{"formula": "ordered InTe0.5Se0.5", "sg": "No. 187", "case": "p-type carriers", "xc": "r2SCAN with spin–orbit coupling", "remark": "The undoped crystal's own electrons and holes change the coefficient by 10 μV/K or more up to 10¹⁸ per cm³ at 600 K and up to 10¹⁹ at 900 K, and the second set's often at heavier doping and lower temperature too. Those values, of which some even have their sign reversed, hang on the gap, and on giving electrons and holes the same relaxation time. r2SCAN usually makes a gap too narrow. HSE06 gives these bands a gap of 0.59 eV", "Seebeck coefficient at 600 K and a carrier concentration of 1e+21 cm⁻³ [μV K⁻¹]": 31}
{"formula": "MgNi3B2", "sg": "No. 181", "case": "conduction-band electrons", "xc": "r2SCAN with spin–orbit coupling", "remark": "The undoped crystal's own electrons and holes change the coefficient by 10 μV/K or more up to 10²¹ per cm³ at 300 K, up to 10²¹ at 600 K and up to 10²¹ at 900 K, and the second set's often at heavier doping and lower temperature too. Those values, of which some even have their sign reversed, hang on the overlap, and on giving electrons and holes the same relaxation time. r2SCAN can close a real gap", "Seebeck coefficient at 600 K and a carrier concentration of 1e+21 cm⁻³ [μV K⁻¹]": 8}
{"formula": "CaAl2Si2-type BaCd2As2", "sg": "No. 164", "case": "conduction-band electrons", "xc": "HSE06 with spin–orbit coupling", "Seebeck coefficient at 600 K and a carrier concentration of 1e+18 cm⁻³ [μV K⁻¹]": -431, "Seebeck coefficient at 600 K and a carrier concentration of 1e+19 cm⁻³ [μV K⁻¹]": -246, "Seebeck coefficient at 600 K and a carrier concentration of 1e+20 cm⁻³ [μV K⁻¹]": -90}
{"formula": "CaIrIn4", "sg": "No. 51", "case": "conduction-band electrons", "xc": "r2SCAN with spin–orbit coupling", "remark": "The undoped crystal's own electrons and holes change the coefficient by 10 μV/K or more up to 10²¹ per cm³ at 300 K, up to 10²¹ at 600 K and up to 10²¹ at 900 K, and the second set's often at heavier doping and lower temperature too. Those values, of which some even have their sign reversed, hang on the overlap, and on giving electrons and holes the same relaxation time. HSE06 gives these bands no gap", "Seebeck coefficient at 600 K and a carrier concentration of 1e+18 cm⁻³ [μV K⁻¹]": 3, "Seebeck coefficient at 600 K and a carrier concentration of 1e+19 cm⁻³ [μV K⁻¹]": 3, "Seebeck coefficient at 600 K and a carrier concentration of 1e+20 cm⁻³ [μV K⁻¹]": 3, "Seebeck coefficient at 600 K and a carrier concentration of 1e+21 cm⁻³ [μV K⁻¹]": 6}